Calculated properties

Q: What does DFT-PBE give for Fe2BSb (P21)?
A: The smallest first-neighbour distance of iron is 1.981 Å and the distance from iron to the furthest atom in its first coordination sphere is 2.175 Å.

Task: estimate the DFT-PBE result for Fe2CoNiB4 (Pm).
Answer: smallest first-neighbour distance of iron 2.110 Å and distance from iron to the furthest atom in its first coordination sphere 2.153 Å

Task: estimate the DFT-PBEsol result for MnFePd3Co3 (P2/m).
Answer: smallest first-neighbour distance of iron 2.595 Å and distance from iron to the furthest atom in its first coordination sphere 2.625 Å

Q: What does DFT-PBE give for FePtGe2 (iron platinum germanide) (P21)?
A: The smallest first-neighbour distance of iron is 2.424 Å and the distance from iron to the furthest atom in its first coordination sphere is 2.684 Å.

Q: What does DFT-PBEsol give for MnFe3B4 (manganese iron boride) (Pm)?
A: The smallest first-neighbour distance of iron is 2.121 Å and the distance from iron to the furthest atom in its first coordination sphere is 2.162 Å.

Task: estimate the DFT-PBEsol result for FeMoSi2 (P21).
Answer: smallest first-neighbour distance of iron 2.260 Å and distance from iron to the furthest atom in its first coordination sphere 2.906 Å

Q: What does DFT-PBE give for Ti4Fe2O (titanium iron oxide) (C2/m) (remark: doubtful)?
A: The smallest first-neighbour distance of iron is 1.926 Å and the distance from iron to the furthest atom in its first coordination sphere is 1.926 Å.

Task: estimate the DFT-PBEsol result for a sheet of Fe2SSe (-1.5% uniaxial strain along a shortest lattice vector) (remark: doubtful).
Answer: smallest first-neighbour distance of iron 2.140 Å

Task: estimate the DFT-PBEsol result for beta-iron tetraphosphide.
Answer: smallest first-neighbour distance of iron 2.161 Å and distance from iron to the furthest atom in its first coordination sphere 2.292 Å

Q: What does DFT-PBEsol give for AuFeTe2 (gold iron telluride) (Cm)?
A: The smallest first-neighbour distance of iron is 2.473 Å and the distance from iron to the furthest atom in its first coordination sphere is 2.550 Å.

Q: What does DFT-PBE give for the Mn-Fe-Ni compound MnFe2Ni3 (P2/m)?
A: The smallest first-neighbour distance of iron is 2.437 Å and the distance from iron to the furthest atom in its first coordination sphere is 2.624 Å.

Q: What does DFT-PBEsol give for the Fe-Pt-Ni compound Fe5Pt2Ni3 (P2/m)?
A: The smallest first-neighbour distance of iron is 2.451 Å and the distance from iron to the furthest atom in its first coordination sphere is 2.688 Å.

Q: What does DFT-PBEsol give for FeNi3B4 (iron nickel boride) (Cm)?
A: The smallest first-neighbour distance of iron is 2.048 Å and the distance from iron to the furthest atom in its first coordination sphere is 2.146 Å.

Task: estimate the DFT-PBE result for the Zr-Mo-Fe compound Zr4Mo5Fe3 (C2/m).
Answer: smallest first-neighbour distance of iron 2.552 Å and distance from iron to the furthest atom in its first coordination sphere 2.639 Å

Q: What does DFT-PBE give for TiFe3O6 (titanium iron oxide) (R3) (+2% equibiaxial strain in (0001), other strain components zero) (remark: doubtful)?
A: The smallest first-neighbour distance of iron is 1.968 Å.